Calculated properties

When an O atom (bonded to 1 In and 2 Ga at 1.83 to 2.17 Å) in amorphous InGaZnO4 with a low mass density of 5.24 g cm⁻³ (pristine, quenched model 3) is calculated with HSE06 on r2SCAN geometries (remark: such values missed their lab check; a learned potential made the glass; the sign means little, as η is near 1), the C_Q (e²qQ/h) of ¹⁷O is 5.17 MHz.